Compound & Space group & Functional & Formation energy [eV per atom] \\
\hline
Zr$_3$IrCoNiAl$_3$ & P$\bar{6}$2m & SevenNet-0 (machine-learned potential) & -0.72 \\
Nb$_2$MoRu & P4/mmm & DFT (r2SCAN) & -0.28 \\